DFT results

When trirutile-type Ta2MgO6(101) (terminated by half a layer of Mg, with O beneath, from the bulk band edges) is calculated with r²SCAN, the conduction band minimum below the vacuum level is 3.75 eV.

When ordered Hg0.75Cd0.25S(001) in I-42m (terminated by half a layer of Hg, with 2 S beneath, from the bulk band edges) is calculated with HSE06, the conduction band minimum below the vacuum level is 5.18 eV.